DFT results

Formula	Symmetry	Case	Method	Electron affinity (EA) [eV]
Sr4SbBr5	C2/m	(100) surface, 9.2 Å film	BEEF-vdW	2.4